PBE gives the (10-10) surface of Pt2CuAl6 [P-3m1] (10.8 Å film) a work function φ of 4.3 eV. PBE gives Li3PS2Se2 [P-42_1m] an a-axis lattice constant of 6.170 Å and a lattice parameter c of 9.100 Å. PET-OMat-S (machine-learned potential) gives IrCo3 [Pm-3m] a mixing energy relative to Ir and Co in the Fm-3m structure of 36.74 meV per atom. PET-OMat-S (machine-learned potential) gives a neutral vacant cadmium site (VCd) (next to 2 S and 2 Se) in ZnCd3S2Se2 [P1] (32 atoms per supercell, pure elements as reference) an E_f of 3.3 eV. PBEsol gives a neutral S vacancy in TlInS2-II [R-3m] (28-atom cell, from the pure elements) an E_f of 2.4 eV. PBE gives the HgCdSeTe(11-20) surface [P3m1] (d_slab = 4.5 Å) a calculated minimum direct band gap of 1.965 eV. LDA predicts that the Ag2Mg(001) surface [Immm] (d_slab = 8.8 Å) has a work function φ of 4.5 eV. HSE06 predicts that SnHfSr2O6 [I4/m] has a calculated minimum direct band gap of 6.340 eV. rev-vdW-DF2 gives the (11-20) surface of Pb3S2Se [P-3m1] (8.4 Å film) an ionisation energy of 4.6 eV. RPBE predicts that Zr2SrBaO6 [Fm-3m] (remark: doubtful: it includes the strain energy of another functional's geometry) has a mixing energy relative to BaZrO3 and SrZrO3 in the Pm-3m structure of 2.335 meV per atom. r2SCAN predicts that Pb2ZrTiO6 [Pmm2] (remark: doubtful: it includes the strain energy of another functional's geometry) has a formation enthalpy of -2.7 eV per atom. PET-MAD-S 1.6+D3(BJ) (machine-learned potential) gives the GaRu2P(100) surface [P2_1] (d_slab = 9.4 Å) a surface energy σ of 2.6 J/m^2. PBEsol gives the (100) face of argutite (GeO2) (d_slab = 11.1 Å) a surface energy σ of 1.1 J/m^2. revTPSS gives the (100) surface of In5P2As2Sb [I-4m2] (8.6 Å film) (remark: doubtful: it includes the strain energy of another functional's geometry) a surface energy σ of 0.4 J/m^2. r2SCAN gives the C54 TiSi2(001) surface (d_slab = 4.2 Å) a work function φ of 3.9 eV. As measured, TiSi2 (Fddd) has a work function of 4 eV (approximate mid-value of reported values). PBEsol+D3 predicts that a two-dimensional crystal of Ga2TeSe [P-3m1] (3L) has a cleavage energy Ecl of 0.3 J/m^2. PET-OMat-S (machine-learned potential) gives the FeLiN(11-20) surface [P6_3mc] (d_slab = 7.3 Å) a surface energy σ of 1.3 J/m^2. SevenNet-0 (machine-learned potential) gives a neutral vacant silver site (VAg) in Al2CuAgO4 [P-6m2] (32 atoms per supercell, pure elements as reference) an E_f of 0.3 eV. PBEsol gives antimony incorporated on the zinc sublattice (SbZn) (site 1 of 3) in Zn3Mg3S5Se [P3m1] (1 in every 12 substituted) a substitution energy E_sub of 3.3 eV. PBEsol gives Y2PtPdBi2 [R3m] a frequency of the lowest Γ-point optical mode (negative values denote imaginary frequencies) of 65.09 cm⁻¹. PBEsol predicts that AgBa2Sb [Fm-3m] has a V/N of 34 Å³/atom. PET-OMat-S (machine-learned potential) gives the Ni2In-type AlZr2(11-20) surface (d_slab = 9.7 Å) a surface energy σ of 1.5 J/m^2. PBEsol+D3(BJ) gives a sheet of In2Te3 [R-3m] (3 layers) a DOS near EF (about ±0.2 eV) of 0.336 states/eV per atom. PBEsol gives the SiGe(100) surface [Iba2] (hydrogen-terminated film, 6.8 Å thick) an ionisation energy of 4.2 eV. PBEsol predicts that a neutral vacant sulfur site (VS) (next to 4 Zn) in Zn2MgS3 [R3m] (24-atom simulation cell) has a mean radial shift ⟨Δr⟩ of the defect's first neighbours (negative if inward) of -0.184 Å and a max. displacement of host atoms of 0.643 Å. PBE predicts that Nb3TaAs2P2 [Cm] has a DOS near EF (about ±0.4 eV) of 0.254 states/eV per atom. MACE-MPA-0 (machine-learned potential) predicts that the SnNiCuAg(110) surface [F-43m] (d_slab = 8.9 Å) has a surface energy σ of 0.8 J/m^2. SCAN gives Hf4CN3 [Pm-3m] a V/N of 12 Å³/atom. PBEsol predicts that BiLiSeTe [Pmn2_1] has a frequency of the lowest Γ-point optical mode (negative values denote imaginary frequencies) of 26.61 cm⁻¹. PBE gives a neutral vacant nitrogen site (VN) in Ge3N4 [I-43d] (supercell of 28 atoms, under nitrogen-rich conditions) an E_f of 2.3 eV. HSEsol gives a two-dimensional crystal of W2S3Se [Pmc2_1] (2L) (remark: doubtful) an ionisation energy of 6.0 eV. r2SCAN gives the (001) surface of W2C [Pbcn] (5.2 Å film) a work function φ of 4.0 eV. As measured, W2C (phase not stated) has a work function of 4.58 eV (Richardson constant 190 A/cm2K2).